Computed values

crystal & case & theory & remark & result \\
\hline
a Si dangling bond (backed by two O and one Si) near the interface of SiO2 on Si(110) & 1.4 Å into the amorphous SiO2 from interface 1, total charge 0, reaction: Si-H + NH3 → Si-NH2 + H2 & r2SCAN+rVV10 & one path at one site in one model; an end point may not be fully relaxed; more than one step, with one saddle converged; the path dips below its start; not checked against measurements & activation barrier in the forward direction 0.84 eV \\
C dangling bond back-bonded to three Si atoms near the interface of SiO2 on the polar (0001) and (000-1) faces of 4H-SiC & 0.8 Å into the 4H-SiC from interface 2, the C face, (000-1), of 4H-SiC against SiO2, total charge -1, reaction: C-H + H in a bond of the channel → bare C + H2 & DFT-r2SCAN & one path at one site in one model; the bonds that change differ from those named; more than one step, with one saddle converged; only one step of a longer route, starting from an intermediate; the bond breaks after this top; the same calculation in HSE06 missed its lab check & activation barrier in the forward direction 3.44 eV; backward barrier 1.98 eV \\
a Ge dangling bond (backed by three O) near the interface of GeO2 on Ge(001) & 3.7 Å into the amorphous GeO2 from interface 2, total charge 0, reaction: Ge-H + NH3 → Ge-NH2 + H2 & DFT-HSE06 & one path at one site in one model; the bonds that change differ from those named; not checked against measurements & activation barrier in the forward direction 1.28 eV \\
a Si dangling bond (backed by three Si) near the interface of HfSiO4 on Si(001) & 0.5 Å into the Si from interface 2, the lower (001) face of Si against HfSiO4, total charge -1, reaction: Si-H → H in one of that atom's back bonds & DFT-HSE06 & one path at one site in one model; a carrier stays in the bands, so the reacting atoms have another charge; this method missed its lab check & activation barrier in the forward direction 1.68 eV; backward barrier 0.15 eV; reaction energy 1.53 eV \\
oxygen vacancy (V_O) close to the interface between amorphous Hf0.5Zr0.5O2 and amorphous SiO2 & 1.3 Å into the amorphous Hf0.5Zr0.5O2 from interface 2, total charge +1, reaction: H in the O vacancy → the vacancy + H on a nearby anion & DFT-HSE06 & one path at one site in one model; not checked against measurements & activation barrier in the forward direction 2.63 eV; backward barrier 0.38 eV; reaction energy 2.26 eV \\